DFT results

r²SCAN predicts that CsInO4RbTl (P2/m) has a heat of formation of -1.38 eV atom⁻¹.

WC gives LiNaRbSb (R3m) (remark: doubtful: it includes the strain energy of another functional's geometry) a heat of formation of -0.50 eV atom⁻¹.